Computed values

crystal, case, theory, remark, longitudinal acoustic velocity along c (open circuit) [km s⁻¹]
wurtzite ZnO with 25% Be on the cation sublattice, "stress-free, one quasi-random Zn36Be12O48 cell", PBEsol, not checked against measurements, 6.89
wurtzite GaN with 4.17% Sb on the cation sublattice, "stress-free, one quasi-random Ga46Sb2N48 cell", HSE06, not checked against measurements, 7.77
Al-substituted wurtzite Zn0.67Mg0.33O (cation-site fraction 4.17%) with compensating cation vacancies (cation-site fraction 2.08%), "stress-free, one quasi-random Zn29Mg16Al2O48 cell", r2SCAN+rVV10, not checked against measurements, 6.77
wurtzite-structure AlN containing 4.17 at.% calcium and 4.17 at.% titanium relative to total cations, "stress-free, one quasi-random Al44Ca2Ti2N48 cell", r2SCAN+rVV10, -, 10.51
wurtzite Al0.75Sc0.25N with Hf on 6.25% of the cation sites and compensating vacancies on 2.08% of the cation sites, "stress-free, one quasi-random Al32Sc12Hf3N48 cell", PBEsol, -, 7.99
wurtzite AlN with 33.3% La on the cation sublattice, "(0001) film at +2% biaxial strain, one quasi-random Al32La16N48 cell", r2SCAN+rVV10, not checked against measurements, 7.07
wurtzite Ga0.75Sc0.25N with 4.17% La on the cation sublattice, "stress-free, one quasi-random Ga34Sc12La2N48 cell", HSE06, not checked against measurements, 7.12
wurtzite GaN with 33.3% Sc on the cation sublattice, "stress-free, one quasi-random Ga32Sc16N48 cell", r²SCAN, not checked against measurements, 7.13
"wurtzite AlN alloyed with B at 8.33% of cation sites, where B-containing and B-free basal cation planes alternate", "stress-free, Al44B4N48 cell", PBEsol, -, 11.00
wurtzite Al0.75Sc0.25N with 16.7% Ga on the cation sublattice, "(0001) film at +1% biaxial strain, one quasi-random Al28Sc12Ga8N48 cell", LDA, not checked against measurements, 8.44
wurtzite-structure AlN containing 4.17 at.% beryllium and 4.17 at.% hafnium relative to total cations, "stress-free, one quasi-random Al44Be2Hf2N48 cell", r²SCAN, -, 10.19
wurtzite GaN doped with Mg on 18.8% of cation sites and charge-compensated by vacancies on 6.25% of the N sites, "stress-free, one quasi-random Ga39Mg9N45 cell", LDA, not checked against measurements, 7.59